With PET-OMAD-S (machine-learned potential), we obtain for NiAl3 in Pmmm (-1.6% (001) biaxial strain) a lowest Γ-point phonon frequency excluding acoustic modes (imaginary reported as negative) of 154.7 cm-1.

With DFT-LDA, we obtain for CdSb2 in Pa-3 a lowest Γ-point phonon frequency excluding acoustic modes (imaginary reported as negative) of 21.89 cm-1.

With PET-OMat-S (machine-learned potential), we obtain for Co2Sn3 in P63/mmc a lowest Γ-point phonon frequency excluding acoustic modes (imaginary reported as negative) of 66.75 cm-1.

With PET-OMat-S (machine-learned potential), we obtain for HgCdSeTe in R3m a lowest Γ-point phonon frequency excluding acoustic modes (imaginary reported as negative) of 22.04 cm-1.

With PET-OMat-S (machine-learned potential), we obtain for Be4FePb in F-43m a lowest Γ-point phonon frequency excluding acoustic modes (imaginary reported as negative) of 160.3 cm-1.

Calculations on MgK2SnS4 in P-42m with GGA-PBEsol yield a lowest Γ-point phonon frequency excluding acoustic modes (imaginary reported as negative) of 58.43 cm-1.

With MACE-MPA-0+D3(BJ) (machine-learned potential), we obtain for K2O8IBr in I-4m2 a lowest Γ-point phonon frequency excluding acoustic modes (imaginary reported as negative) of -89.49 cm-1.

With SOGGA, we obtain for InSbTe2 in C2/m a lowest Γ-point phonon frequency excluding acoustic modes (imaginary reported as negative) of -38.31 cm-1.